First-principles data

According to r²SCAN, the random-alloy phase of (CoₓRh₁₋ₓ)₂MnGe (x = 0.25) [Fm-3m, #225] has a formation energy per atom of -0.51 eV per atom.
At the r²SCAN+rVV10 with HSE06 band edges level, a Mg antisite on the Sr site (Mg_{Sr}) in trigonal SrMg₂Bi₂ [P-3m1, #164] (defect formation energy minimized over growth conditions) shows a formation energy ΔE_f with the Fermi level at the center of the bandgap of 0.30 eV.